Calculated properties

crystal & functional & remark & result \\
\hline
step TiH(CH3)Cl2* + H* → Ti(CH3)Cl2* + H2* on the Al-terminated γ-TiAl(110) surface & rev-vdW-DF2 & the saddle is only one stage's, and another may be higher; DFT didn't follow the whole path & length of the breaking Ti-H bond in the transition state 1.82 Å; H–H separation in the transition state for the incipient bond 1.31 Å; imaginary frequency of the transition state (magnitude, rigid slab) 452 cm⁻¹; q_ads(TS), net Bader charge -1.74 e; ZPVE correction to the forward barrier height -0.07 eV \\
the reaction TiHNCl* → TiNCl* + H* on N/Ti-terminated TiN(100) & rev-vdW-DF2 & - & length of the breaking Ti-H bond in the transition state 2.19 Å; imaginary frequency of the transition state (magnitude, rigid slab) 1225 cm⁻¹; q_ads(TS), net Bader charge -0.50 e; ZPVE correction to the forward barrier height -0.05 eV \\